Compound	Space group	Case	Method	Remark	Formation energy [eV]
intermetallic Zr$_2$V$_3$Pt	P6$_3$/mmc	neutral vanadium monovacancy, 36-atom supercell, elemental reference states	r²SCAN	-	2.76
CaAl$_2$S$_2$Se$_2$	Cccm	neutral S-on-Se antisite, 56-atom supercell, elemental reference states	rev-vdW-DF2	doubtful: it includes the strain energy of another functional's geometry	-0.61
intermetallic Nb$_3$Zn	Pm$\bar{3}$n	neutral Zn monovacancy, 32-atom host supercell, Nb-rich regime	GGA-PBEsol	-	3.09
intermetallic Ir$_2$AuZn$_4$	Cmmm	neutral Zn monovacancy (11-fold site), 28-atom supercell, elemental reference states	r²SCAN+D3(BJ)-ATM+SOC	-	2.26
La9In3O2	P-3m1	neutral La vacancy (13-fold site), 28-atom cell, from the pure elements	GGA-PBEsol	-	1.45
Cd$_5$ZnSe$_3$Te$_3$	P3m1	neutral Te monovacancy (site 1 of 3), 36-atom supercell, elemental reference states	HSE	-	2.62
SnSi$_8$C	P1	neutral Sn interstitial, 30-atom supercell, elemental reference states	HSE	doubtful: it includes the strain energy of another functional's geometry	2.28
YScN$_2$ (yttrium scandium nitride)	C2	neutral Y-on-Sc antisite (site 1 of 3), 36-atom supercell, elemental reference states	BLYP	doubtful: it includes the strain energy of another functional's geometry	0.68
intermetallic Ti$_6$InBi	Amm2	neutral In-on-Ti antisite (site 4 of 4), 32-atom supercell, elemental reference states	GGA-PBEsol	-	0.29
In3Al4As5Sb2	Cm	neutral Al-on-Sb antisite (next to 3 Al and 1 In), 42-atom cell, from the pure elements	r²SCAN+SOC	doubtful: it includes the strain energy of another functional's geometry	2.49
CaMgP (calcium magnesium phosphide)	I4/mmm	neutral P monovacancy, 30-atom supercell, elemental reference states	HSE	doubtful: it includes the strain energy of another functional's geometry	3.69
Mg2CdZn5O8	R3m	neutral Cu interstitial, 48-atom cell, from the pure elements	WC	doubtful: it includes the strain energy of another functional's geometry	2.12
TlMnVCl$_6$ (thallium manganese vanadium chloride)	P312	neutral Cl monovacancy, 27-atom supercell, elemental reference states	GGA-PBEsol	-	2.24
Ca$_2$CdI$_6$ (calcium cadmium iodide)	P$\bar{3}$1m	neutral I monovacancy, 27-atom supercell, elemental reference states	r²SCAN+D3(BJ)-ATM	doubtful: it includes the strain energy of another functional's geometry	3.55
Na2Li2IrO4	C2/m	neutral O vacancy (4-fold site), 27-atom cell, from the pure elements	GGA-PBEsol	-	4.17
TiMo3S4Se4	P3m1	neutral S vacancy (site 1 of 4), 36-atom cell, from the pure elements	r²SCAN	doubtful: it includes the strain energy of another functional's geometry	3.28